Computed values

orthorhombic Y3Sb2Te in Immm was studied in Meep, on r²SCAN+rVV10, where its wire-grid extinction ratio at 193 nm equals 21.3 dB and its wire-grid transmittance at 193 nm equals 29 %.